Formula, Space group, Method, Mean interatomic distance between phosphorus and its 7 nearest neighbouring atoms [angstrom], Mean interatomic distance between arsenic and its 7 nearest neighbouring atoms [angstrom]
Ca4Zn2Cd2As3P, Pm, HSE06 hybrid DFT, 2.821, 2.869